First-principles data

Task: estimate the ωB97M-V without VV10//ωB97X-D3(BJ) result for gaseous MoCl4(thf)2 (name: tetrachlorobis(tetrahydrofuran)molybdenum) (remark: not checked against measurements).
Answer: rotationally averaged electronic polarisability in the static limit 30.7 Å^3

Task: estimate the RPBE//rev-vdW-DF2 result for the surface step AlH(CH3)2I* + Cu* → AlH(CH3)I* + Cu(CH3)* on the Al/Cu-terminated (001) surface of η2-CuAl, indexed with axes b < c < a (remark: this method puts whole depositions too far uphill).
Answer: ΔE_rxn (species adsorbed separately) -0.41 eV

Q: What does rev-vdW-DF2 give for an ordered monolayer of the amine C18H39N (R-NH2 → RNH2*, R = octadecyl) on clean Pt(111) (1-molecule cell, 3.75 molecules/nm²) (remark: this kind of calculation missed its lab check; such tilts were far too large)?
A: The inclination of the molecular tails to the surface normal is 48 °.

Task: estimate the ωB97X-D3(BJ) result for the reactant complex of the gas-phase ligand exchange Ir(cod)Cp + AlCl3 → Ir(cod)Cl + AlCpCl2 (singlet; cod: 1,5-cyclooctadiene).
Answer: Al-C internuclear distance for the bond formed in going from reactants to products 2.19 Å and Al-C MBO (bond formed on reaction) 0.53

Q: What does GGA-PBEsol give for the band of the symmetric Mo-F stretch of F bonded to Mo (one mode per cell) at the reacting site after the step MoF6 → MoF5* + F* on bare monoclinic HfO2(-111) (1.3 nm² cell) (remark: other bonds also changed, which the equation doesn't show; the product may have lower forms)?
A: The mean internuclear distance r of the bonds taking part in the stretch is 1.845 Å.

Task: estimate the RPBE result for Cr at the symmetric [1-210] tilt grain boundary with (10-11) boundary plane in hcp Ru (1 solute atom per 0.66 nm²) (remark: only its sign in r2SCAN was checked against measurements).
Answer: Rice-Wang embrittlement energy per solute atom, signed negative for embrittlers and positive for cohesion enhancers, solute at its lowest-energy site on either fracture surface 0.30 eV

Task: estimate the rev-vdW-DF2 result for atomic O adsorbed on Co/Si-terminated CoSi(100) precovered with 3.4 CO per nm² (1.17 nm² cell).
Answer: net atoms-in-molecules (AIM) charge of the adsorbate -1.31 e, adsorption-induced work function change 0.15 eV and top harmonic vibrational frequency of the adsorbed species 674 cm⁻¹

Q: What does ωB97M-V/SMD//B3LYP-D4 give for the first transition state in the aqueous cleavage of the Ge-O bond of Ge(GeH3)(OH)2-OGeH3 (a cluster model of germanium's native oxide) by HF with H3O⁺ (3 further explicit waters, etchant at 1 mol/L, its parts already together, associative path; at this point: Ge-F forms and H transfer)?
A: The Ge-O Wiberg bond order (bond to the leaving group) is 0.57, the IAO atomic charge at the Ge centre is 1.33 e, the IAO charge on the leaving O is -0.77 e and the Wiberg index of the developing Ge···F bond is 0.09.

Task: estimate the r²SCAN result for the O-site Cl dopant in low-density a-InGaZnO4 (4.75 g/cc) (charge +1, as a chloride ion, with Cl bonded to Zn at 2.28 Å, In at 2.71 Å) (remark: a learned potential made the glass).
Answer: maximum harmonic wavenumber ν̃_max of the defect atoms, host held fixed 246 cm⁻¹ and net atomic charge of that Cl from Bader analysis -0.64 e

Task: estimate the r²SCAN result for Mo migration along the Ti-terminated Rh(111)/TiN(111) coincidence interface (16:13 coincidence cell, rotation angle 13.9°, TiN strained by -0.4% and -0.4%) (remark: this method missed its lab check; an idealized interface; metastable, as the host can rebuild around the defect).
Answer: relative stability of the Mo_Rh–V_Rh pair (energy above the most stable Mo state there) 1.27 eV

Task: estimate the DD-PBE0 on HSE06 geometries result for a scandium-on-silicon substitution in sinoite (Si2N2O) (charge +1, spin 1, about C1 symmetry, nucleus: Si with 1 O at 1.61 Å and 3 N at 1.71 to 1.76 Å, 1.76 Å from the atom with the most spin).
Answer: site spin magnetisation (Voronoi-cell integration) 0.000 electrons

Q: What does rev-vdW-DF2//r2SCAN+rVV10 give for the etch step (*O)3SiF + Cl2(g) → (*O)2SiClF + *OCl (Cl2 breaking the Si-O back bond) on hydroxylated α-quartz SiO2(10-10) with 7.6 vicinal silanols nm⁻² (in-plane cell area of 1.31 nm²) (remark: r2SCAN+rVV10 missed its lab check on barriers; a lower path may exist; the reference surface relaxed to a lower form)?
A: The reaction barrier measured from the adsorbed initial state is 3.60 eV, the transition-state energy relative to the separated reactants is 3.27 eV, the backward barrier is 0.88 eV and the overall activation energy (maximum energy increase from any state to any subsequent state) is 3.60 eV.

Q: What does r2SCAN+rVV10 give for a polar o-phase (Pca21) HfO2 (111) film with 6 layers of metal ions and vacuum on both sides (P ∥ c, 1 OH⁻ (positive face) and 1 H⁺ (negative face) per 45 Å² cell, with 2 La in place of Hf and 1 missing O, dopants in the −P face's outermost cation layer) (remark: not checked against measurements; includes a lasting rearrangement of the host; sensitive to the arrangement of H)?
A: The doping-induced change in the vacuum level difference (positive polar surface minus negative polar surface) is 0.67 eV.

Q: What does r2SCAN+rVV10 give for wurtzite ZnO with 25% Na and 25% B on the cation sublattice (zero stress, one Zn24Na12B12O48 special quasirandom structure (SQS))?
A: The mean Bader charge on Zn atoms is 1.30 e, the mean Bader charge on Na atoms is 0.86 e, the mean Bader charge on B atoms is 2.41 e and the mean Bader charge on O atoms is -1.47 e.

Q: What does r2SCAN+rVV10 give for sphalerite-type AlN with 2.08% Si occupancy of the cation sites and 2.08% C occupancy of the anion sites (zero stress, one Al47SiCN47 special quasirandom structure (SQS)) (remark: the same calculation in HSE06 missed its lab check)?
A: The calculated bandgap (counting any defect levels) is 3.2 eV.

Task: estimate the r2SCAN+rVV10//rev-vdW-DF2 result for the AlH(CH3) adsorbate on the IrAl(110) slab with mixed Al–Ir termination and a pre-existing adlayer of 7.8 CH3 units per nm² (A = 1.02 nm²) (remark: the same calculation in rev-vdW-DF2 missed its lab check on clean surfaces; the surface itself rearranges; the layer rearranges into a higher form than its reference, and a lower one may exist).
Answer: ΔEf vs. Al(s) and CH4(g) -0.15 eV